First-principles data

Task: estimate the r2SCAN result for a lattice Si atom given an initial recoil energy in Si3N4 (one simulation in a β-Si3N4-type supercell of 182 atoms at 0 K, atom bound to 4 N atoms given 81 eV of kinetic energy in the [-0.9 -0.1 1 -0.09] direction, 56° off the direction of a bonded atom, along a line passing 1.3 Å from the N atom 3.0 Å further on) (remark: not checked against measurements).
Answer: trajectory's peak potential energy above that of the defect-free crystal 55.94 eV

Q: What does HSE06 on r2SCAN geometries give for a lattice Si atom given an initial recoil energy in Si in Fd-3m, No. 227 (struck atom bonded to 4 Si, 14.3 eV transferred, single event, 144 atoms per cell, 0 K, initial momentum along [0.77 -1 0.16], 43° off the direction to a bonded atom, Si lying 3.8 Å downrange at a lateral offset of 0.7 Å) (remark: not checked against measurements)?
A: The trajectory's peak potential energy above that of the defect-free crystal is 12.57 eV.